Computed values

Q: What does HSE06 + transition-state theory with r²SCAN prefactors give for interstitial Cl in amorphous In-Ga-Zn oxide (In:Ga:Zn = 1:1:2) (mean over sites) (remark: a learned potential made the glass; not checked against measurements; a lower hop is often missed; one hop doesn't show how mobile it is)?
A: The log10 of the Cl hopping rate in s⁻¹ over the lowest barrier, charge state -1, at 100 °C is -7.6, the log10 of the Cl hopping rate in s⁻¹ over the lowest barrier, charge state -1, at 250 °C is -1.7 and the log10 of the Cl hopping rate in s⁻¹ over the lowest barrier, charge state -1, at 400 °C is 1.5.

Q: What does DFT (r2SCAN) give for the Be-Te pair (Be(Ga)–Te(As)) in zinc blende AsGa (charge 0, C3v symmetry, local vibrational mode: the highest of 2, 2-fold degenerate)?
A: The harmonic frequency is 499 cm-1 and the harmonic frequency calculated in the 64-atom host supercell with one k-point is 509 cm-1.

Q: What does r²SCAN on HSE06 geometries give for Ru replacing Ti (Ru(Ti)) in rutile (O2Ti) (charge +1, spin 3/2, about D2h symmetry)?
A: The combined contribution of all oxygen atoms to the net spin magnetisation is 0.96 electrons, the combined contribution of all ruthenium atoms to the net spin magnetisation is 1.96 electrons and the combined contribution of all titanium atoms to the net spin magnetisation is 0.08 electrons.

Q: What does rev-vdW-DF2//r²SCAN+rVV10 give for the removal of one surface atom as H2O(g) on rearranged form of α-cristobalite SiO2(101) with NH2, after adsorbing 3.7 HF per nm² (1.63 nm² cell) (remark: not checked against measurements; an upper bound; the surface is metastable, as it has a lower form)?
A: The ΔE_removal at the most favorable site found, with any ligands drawn from the surface is 1.48 eV.

Task: estimate the r²SCAN+rVV10 result for the reaction Si-C + HCl → Si-Cl + H-C of one molecule with one Si-C bond in hydrogenated a-SiCN containing 21 atom % H (Si46N32C26H28 supercell) (at one 1.96 Å bond picked for a low transition state and as typical, with the attacked Si bonded to 2 N and 2 C, and the leaving C to 1 H and 3 Si at angles of 106°, 114° and 120° to the bond, with the molecule beside it, before it reacts) (remark: the glass is a bond-switching model).
Answer: partial charge of the attacked silicon from Bader analysis 2.86 e, Bader charge on the leaving C atom -1.97 e, atoms-in-molecules (AIM) net charge of the molecule's chlorine -0.43 e and q_Bader(transferred H) 0.37 e

Task: estimate the r²SCAN+rVV10 result for initially bare InP(110), after adsorbing 2.7 F per nm² (1.47 nm² cell) (remark: a rebuilt layer, which a real surface needn't reach).
Answer: initial mean Bader charge on lifted surface In with 2 bonds to added F 0.87 e, Bader charge after modification (mean), lifted surface In bonded to 2 added F 1.47 e, d_avg of uncleaved indium–phosphorus back bonds before the surface is modified (surface In subsequently raised and coordinated by 2 added F) 2.509 Å and average length of the intact In–P back bonds after surface modification (lifted surface In bonded to 2 added F) 2.578 Å

Q: What does hybrid DFT (HSE06) give for the W-O pair (W(Hf)–O(i)) in ordered Hf0.5Zr0.5O2 in Pc, monoclinic (polar orthorhombic phase, Hf and Zr in alternate (001) planes, charge -1, spin 1/2, about C1 symmetry, nucleus: Zr with 7 O at 2.05 to 2.28 Å, 3.48 Å from the atom with the most spin) (remark: hardly checked against measurements for such a metal; the isotropic part lacks core polarization)?
A: The ⁹¹Zr anisotropic hyperfine coupling constant b (A∥ = a + 2b) is -0.92 MHz.

Task: estimate the HSE06 ΔSCF on r²SCAN+rVV10 geometries result for a C atom (in C6H18N3Sn; bonded to 3 H and N; one of 6 alike) of the adsorbed product of the step N-H* + Sn(NMe2)4 → N-Sn(NMe2)3* + HNMe2 on AlN (10-10) face with all top aluminum sites singly occupied by NH2 and all top nitrogen sites singly occupied by hydrogen (surface coverage 1.08 nm⁻²) (remark: its lab check passed, but had no case like this; the product may have lower forms).
Answer: C 1s BE (vs. E_vac of the adsorbate-free surface, one-point calibration to experiment) 289.31 eV

Task: estimate the DFT-PBEsol result for a tantalum adatom on vanadium (110) (remark: the same calculation in r2SCAN+rVV10 missed its lab check on barriers).
Answer: minimum activation energy for surface diffusion by hopping 0.201 eV

Task: estimate the LC-ωPBE-D3(BJ)/SMD//B3LYP-D4 result for the aqueous cleavage of the Si-O bond of Si(OH)2F-OH by water (helped by H3PO4) (3 further explicit waters, etchant at 1 mol/L, associative path) (remark: this method missed its lab check).
Answer: Gibbs energy of activation at 25 °C taken as the largest increase from the reactants or any preceding minimum 56.5 kJ mol⁻¹ and log10 of the Eyring rate constant per bond (s⁻¹) at 25 °C and 1 M etchant 2.9

Q: What does r²SCAN on r²SCAN+rVV10 geometries give for the reaction Si-O + H2 → Si-H + H-O of one molecule with one Si-O bond in x = 1.5 composition of a-SiOₓ modeled by Si44O66 (single representative bond, d(Si–O) = 1.63 Å, ∠Si–O–Si = 146°, attacked Si bonded to 3 O + 1 Si, leaving O to 2 Si) (remark: barely checked against measurements; the glass is a bond-switching model; probably about 0.2 eV too low, to judge by coupled cluster on molecules)?
A: The reaction barrier measured from the free molecule and the empty glass is 2.87 eV and the reaction barrier measured from the molecule's most stable state beside the bond is 2.87 eV.

Q: What does DFT (r2SCAN) give for an O atom (neighbours Zn at 1.93 Å (which has 3 O), Zn at 1.93 Å (4 O), Zn at 1.99 Å (4 O), Zn at 2.17 Å (4 O); 3.57 Å from the defect) at an O vacancy holding one H (charge 0; as H on metal; the missing O was bonded to 1 In and 2 Zn; nearest metals Zn at 1.6 Å, In at 2.1 Å, Zn at 2.3 Å, In at 2.9 Å and Zn at 3.4 Å) in amorphous In-Zn-O with In:Zn = 1:1 (remark: not checked against measurements; a learned potential made the glass; this form is never the stable one in HSE06)?
A: The A_iso(¹⁷O) is -38.3 MHz, the principal ¹⁷O HFCC (smallest in magnitude) is -23.8 MHz, the principal ¹⁷O hyperfine coupling constant of intermediate magnitude is -23.8 MHz and the oxygen-17 principal hyperfine parameter A of largest magnitude is -67.2 MHz.

Q: What does LC-ωPBE-D3(BJ)/SMD//B3LYP-D4 give for the hydrolysis of the Si–O bond of Si(CH3)2F-OSiH3 (a low-k organosilicate cluster model) in aqueous solution (associative route in pure H₂O, 3 explicit waters in addition to the reactants) (remark: this method missed its lab check; no saddle was found, so a constrained structure stands in for it; in ωB97M-V/SMD it lies below a neighboring minimum, so is no barrier from that side)?
A: The Gibbs free energy of the first transition state (Si-O bond formation) relative to the separated reactants at 25 °C is 87.3 kJ mol⁻¹.

Task: estimate the DD-r²SCAN result for As on B's site next to a vacancy of B in cubic BAs in F-43m (in its lowest form at each charge) (remark: the spin is unsure; not checked against measurements).
Answer: charge-state transition level (0/1+) referenced to the VBM 0.31 eV, pressure derivative of the (+1/0) level position above the valence-band maximum -9 meV/GPa and pressure derivative of the (+1/0) level depth below the conduction-band minimum 2 meV/GPa

Task: estimate the rev-vdW-DF2 result for one iridium atom incorporated on the titanium sublattice of Ti5Si3 at 1.1 Å below the Si/Ti-terminated (0001) face (remark: this method missed its lab check on pure metals).
Answer: substitutional formation energy E_form (Ir supplied by solid iridium, Ti removed to solid titanium) -0.37 eV and energy of the impurity at this site relative to the same kind of site 3.8 Å deep (negative means more stable here) -0.15 eV

Task: estimate the RPBE result for the TiC(100)-supported Mg_6 cluster (bare support) (adsorption only, no surface reaction) (remark: the same calculation in r2SCAN+rVV10 missed its lab check; a larger cell may hold a lower, longer shape).
Answer: energy change on going from the flat-lying to the heaped or upright form 0.65 eV

Q: What does BEEF-vdW on rev-vdW-DF2 geometries give for an ordered monolayer of the alcohol C18H38O (R-OH → RO* + ½ H2, R = octadecyl) on adsorbate-free Al(111) surface (4.15 molecules/nm², 2 per cell) (remark: not checked against measurements)?
A: The work function of the surface without the monolayer is 4.27 eV.

Task: estimate the r²SCAN with a full core hole result for a hydroxyl's O at interstitial H (charge +1) in amorphous indium gallium zinc oxide with an atomic ratio of In:Ga:Zn = 2:3:1 (remark: such values missed their lab check; a learned potential made the glass; some sites aren't minima in HSE06; some sites include a lasting rearrangement of the glass).
Answer: O K-edge XAS onset energy averaged over 34 sites (at a cross section of 0.25 Mb, broadened by 1 eV, aligned to the experimental ZnO peak) 533.67 eV, lowest O K-edge XAS onset energy among 34 sites (at a cross section of 0.25 Mb, broadened by 1 eV, aligned to the experimental ZnO peak) 533.01 eV, maximum O K-edge absorption onset over 34 sites (cross-section threshold 0.25 Mb, 1 eV broadening, calibrated to the measured ZnO peak) 534.59 eV, O K-edge NEXAFS onset scatter (1σ, N = 34 sites) 0.39 eV, O K-edge onset for O bonded to 2 Ga (σ = 0.25 Mb, 1 eV broadening, calibrated to expt. ZnO peak, avg. of 4 sites) 534.00 eV and mean O K-edge absorption threshold energy over the 3 sites coordinated to 2 In and 1 Zn (defined at 0.25 Mb, 1 eV broadening, energy axis calibrated on the measured ZnO peak) 533.17 eV

Q: What does DFT (r2SCAN) give for the Hf-La pair (Hf(Zr)–La(Zr)) in monoclinic O2Zr in P21/c, monoclinic (defect charge of -1) (remark: such values missed their lab check)?
A: The defect-induced change in the 1s binding energy of one oxygen atom 1.0 Å from the center of the defect (initial-state model, relative to the perfect crystal) is -0.34 eV, the defect-induced change in the 1s binding energy of one oxygen atom 2.1 Å from the center of the defect (initial-state model, relative to the perfect crystal) is -0.13 eV, the defect-induced change in the 1s binding energy of one oxygen atom 2.4 Å from the center of the defect (initial-state model, relative to the perfect crystal) is -0.15 eV, the defect-induced change in the 1s binding energy of one oxygen atom 2.5 Å from the center of the defect (initial-state model, relative to the perfect crystal) is -0.39 eV, the defect-induced change in the 1s binding energy of one oxygen atom 2.8 Å from the center of the defect (initial-state model, relative to the perfect crystal) is -0.19 eV and the mean initial-state O 1s binding energy shift of 2 atoms at 3.0 Å from the defect centre, relative to the pristine crystal is -0.23 eV.

Task: estimate the PBEsol ΔSCF on r²SCAN+rVV10 geometries result for an N atom (in C8H25HfN4; bonded to 2 C and Hf; one of 3 alike) of reacted Hf(NMe2)4 (turned into C8H25HfN4 (with H from the slab, on N and O)) on monoclinic HfO2(001) after amination, with bridge-bonded NH2 at 3.8 nm⁻² and bridge-bonded OH at 3.8 nm⁻² (surface coverage 0.95 nm⁻²) (remark: its lab check passed, but had no case like this; the surface is metastable, as it has a lower form; other products may be lower).
Answer: N 1s BE (vs. E_vac of the adsorbate-free surface, one-point calibration to experiment) 402.20 eV

Q: What does hybrid DFT (HSE06) give for Cu on Ge's site in rutile GeO2 in P42/mnm (charge +1, spin 2, about C2v symmetry, nucleus: O with 2 Ge at 1.86 Å and 1 Cu at 1.94 Å, 1.94 Å from the atom with the most spin, mean of 2 alike)?
A: The ¹⁷O Fermi contact term is -20.4 MHz, the anisotropic ¹⁷O hyperfine coupling constant b (A∥ = a + 2b) is -5.70 MHz, the quadrupolar coupling constant χ of oxygen-17 is 8.30 MHz, the asymmetry of the EFG tensor is 0.10, the N↑ − N↓ in the atom's Voronoi cell is 0.153 electrons and the s-orbital spin population in the atom's PAW sphere is 0.011 electrons.

Q: What does r²SCAN+rVV10//rev-vdW-DF2 give for the reaction Hf(N(CH3)2)3(NH)* → Hf(N(CH3)2)2(NH)* + N(CH3)2* on Hf/N-terminated HfN(100) (remark: the same calculation in rev-vdW-DF2 missed its lab check)?
A: The energy barrier for the surface reaction from the adsorbed initial state is 1.06 eV.

Q: What does vdW-DF2 give for Ti(NMe2)4 (TDMAT) adsorbed on the pristine Pd(111) surface (coverage 0.95 × 10¹⁴ cm⁻², molecular state) (remark: the same calculation in r2SCAN+rVV10 missed its lab check)?
A: The adsorption energy (negative if bound) is -1.42 eV.

Task: estimate the hybrid DFT (HSE06) result for Pb replacing Cd (Pb(Cd)) in zinc blende CdTe in F-43m, cubic (total spin moment of 0 μB in the +2 charge state and 1 μB in the +1 charge state).
Answer: mass-weighted structural difference ΔQ = (Σ m_i ΔR_i²)^½ between charge states +2 and +1 3.49 amu^½ Å and max. atomic displacement, +2/+1 0.12 Å